Task: estimate the HISS result for In on As's site near the interface of HfO2 on In-terminated InAs(001) (1.1 Å into the InAs from interface 2, the lower cation-terminated (001) face of InAs against HfO2, at a site bonded to 4 In) (remark: one site in one model; a metastable level in HSE06; includes a wider rearrangement of the stack; not converged with the cell's size; the same calculation in HSE06 missed its lab check).
Answer: E(+3/+2) − E$_V$, with E$_V$ of InAs 0.06 eV

Task: estimate the TASK result for interstitial H near the interface of Al2O3 on In-terminated InAs(001) (7.1 Å into the InAs from interface 1, the upper cation-terminated (001) face of InAs against Al2O3, bonded to 1 As at charge +1, bonded to 1 In at charge -1) (remark: one site in one model; one charge is only metastable; its depth differs with its charge; the same calculation in HSE06 missed its lab check).
Answer: E(+1/-1) − E$_V$, with E$_V$ of InAs 0.78 eV